Formula & Case & Theory & Remark & Result \\
\hline
the reaction HCl* → Cl* + H* on Si-terminated MnP-type RhSi(011) (axes b < a < c) precovered with 8.8 Cl per nm² & 1.58 nm² cell & harmonic transition-state theory on rev-vdW-DF2 & this method missed its lab check on clean surfaces' barriers; the saddle has no imaginary mode on a rigid slab & log10 of the forward rate constant in s⁻¹ (200 °C) 7.8; log10 of the forward rate constant in s⁻¹ (300 °C) 8.6; log10 of the forward rate constant in s⁻¹ (400 °C) 9.2; log10 of the backward rate constant in s⁻¹ (300 °C, per site at unit coverages) 3.3 \\
interstitial H near the interface of HfO2 on Si(001) & 0.1 Å into the amorphous HfO2 from interface 2, the lower (001) face of Si against HfO2, bonded to 2 Si at charge +1, bonded to 1 Si at charge -1 & HISS & one site in one model; a metastable level in HSE06; its rebonding leaves an atom further out short of a bond; the same calculation in HSE06 missed its lab check & transition level above valence band of Si (+1/0) 0.92 eV; transition level above valence band of Si (0/-1) 0.38 eV \\